DFT results

gas-phase reaction PtCl2(CO)2 → PtCl(CO)2 + Cl; a collision-limit estimate on r2SCAN-D4//PBE0-D3(BJ) with Lindemann falloff (remark: not checked against measurements); log10 of the upper limit to the rate constant in s⁻¹ at 300 °C in 100 Pa of N$_{2}$: -11.8
gas-phase reaction CH2CHCHCHCCH → CH2CHCHCCCH + H; a collision-limit estimate on ωB97M(2)//PBE0-D3(BJ) with Lindemann falloff (remark: not checked against measurements); log10 of the upper limit to the rate constant in s⁻¹ at 300 °C in 100 Pa of N$_{2}$: -22.1
gas-phase reaction cyclo[C(CH2CH3)(SiCl3)CHCHCHCH] → cyclo[C(SiCl3)CHCHCHCH] + C2H5; a collision-limit estimate on CCSD(T)//PBE0-D3(BJ) with Lindemann falloff (remark: not checked against measurements); log10 of the upper limit to the rate constant in s⁻¹ at 300 °C in 100 Pa of N$_{2}$: -5.9
gas-phase reaction CH3CH(CH3)NCCHNC(CH3)CH3 → CH3C(CH3)NCH + CH3CH(CH3)NC; a collision-limit estimate on ωB97M(2)//PBE0-D3(BJ) with Lindemann falloff (remark: not checked against measurements); log10 of the upper limit to the rate constant in s⁻¹ at 300 °C in 100 Pa of N$_{2}$: 2.8
gas-phase reaction CH3CCC(CH3)O → CH3C(O)CCCH2 + H; a collision-limit estimate on r2SCAN-D4//PBE0-D3(BJ) with Lindemann falloff (remark: not checked against measurements); log10 of the upper limit to the rate constant in s⁻¹ at 300 °C in 100 Pa of N$_{2}$: -14.8
the gas-phase reaction Ru(Me-amd)2(CO)2 → Ru(Me-amd)(CO)2 + Me-amd, Me-amd: N,N'-dimethylacetamidinate; a collision-limit estimate on PBE0-D3(BJ) with Lindemann falloff (remark: not checked against measurements); log10 of the upper limit to the rate constant in s⁻¹ at 300 °C in 100 Pa of N$_{2}$: -4.6
the gas-phase reaction Ru(dmpd)2 → Ru(CH3C(CH2)CHC(CH2)CH2)(dmpd) + H, dmpd: 2,4-dimethylpentadienyl; a collision-limit estimate on r2SCAN-D4//PBE0-D3(BJ) with Lindemann falloff (remark: not checked against measurements); log10 of the upper limit to the rate constant in s⁻¹ at 300 °C in 100 Pa of N$_{2}$: -16.1
the gas-phase reaction ZrCp2Cl2 → ZrCp2Cl + Cl; a collision-limit estimate on ωB97M(2)//PBE0-D3(BJ) with Lindemann falloff (remark: not checked against measurements); log10 of the upper limit to the rate constant in s⁻¹ at 300 °C in 100 Pa of N$_{2}$: -21.7
gas-phase reaction CH3CCC(CH3)O → CH3CCCO + CH3; a collision-limit estimate on CCSD(T)//PBE0-D3(BJ) with Lindemann falloff (remark: not checked against measurements); log10 of the upper limit to the rate constant in s⁻¹ at 300 °C in 100 Pa of N$_{2}$: -14.3
gas-phase reaction Ru(CH2CHCH2)2(cod) → RuH(CH2CHCH2)(cod) + CH2CCH2, cod: 1,5-cyclooctadiene; transition-state theory on PBE0-D3(BJ)//ωB97M-V with Lindemann falloff (remark: the same calculation in ωB97M-V missed its lab check on main-group rates; the saddle lies below the separated products; a bond opens before this saddle, over an unknown barrier); log10 of the upper limit to the rate constant in s⁻¹ at 300 °C in 100 Pa of N$_{2}$: -0.2
the gas-phase reaction AlH2(EtCp) → AlH + EtCpH, EtCpH: 1-ethylcyclopentadiene; transition-state theory on ωB97M-V//PBE0-D3(BJ) with Lindemann falloff (remark: this method missed its lab check on main-group rates; a bond opens before this saddle, over an unknown barrier); log10 of the upper limit to the rate constant in s⁻¹ at 300 °C in 100 Pa of N$_{2}$: -6.7
the gas-phase reaction TaCl3 → TaCl2 + Cl; a collision-limit estimate on PBE0-D3(BJ) with Lindemann falloff (remark: not checked against measurements; a ground state's spin is unsure; the products need a change of spin); log10 of the upper limit to the rate constant in s⁻¹ at 300 °C in 100 Pa of N$_{2}$: -27.2
gas-phase reaction Ir(cod)Cp → Ir(cod) + Cp, cod: 1,5-cyclooctadiene; a collision-limit estimate on ωB97M(2)//PBE0-D3(BJ) with Lindemann falloff (remark: not checked against measurements); log10 of the upper limit to the rate constant in s⁻¹ at 300 °C in 100 Pa of N$_{2}$: -26.1
the gas-phase reaction CH3NC(CH3)NCO → CH3NC(CH3)N + CO; a collision-limit estimate on PBE0-D3(BJ) with Lindemann falloff (remark: not checked against measurements; a species has a lower, rearranged form; the products need a change of spin); log10 of the upper limit to the rate constant in s⁻¹ at 300 °C in 100 Pa of N$_{2}$: -11.4
gas-phase reaction Al(acac)Cl2 → Al(acac)Cl + Cl, acac: acetylacetonate; a collision-limit estimate on r2SCAN-D4//PBE0-D3(BJ) with Lindemann falloff (remark: not checked against measurements); log10 of the upper limit to the rate constant in s⁻¹ at 300 °C in 100 Pa of N$_{2}$: -30.0
gas-phase reaction Al(CH3CH(CH3)O)(CH3)2 → Al(CH3CH(CH3)O)(CH3) + CH3; a collision-limit estimate on ωB97M-V//PBE0-D3(BJ) with Lindemann falloff (remark: not checked against measurements); log10 of the upper limit to the rate constant in s⁻¹ at 300 °C in 100 Pa of N$_{2}$: -14.5